1. LuYVMnC3 (#8): r²SCAN elastic shear modulus 100 GPa, elastic modulus (E) 239 GPa
2. Cs12GaGe4NbS18 (Cm): r2SCAN+rVV10 elastic shear modulus 7 GPa, elastic modulus (E) 19 GPa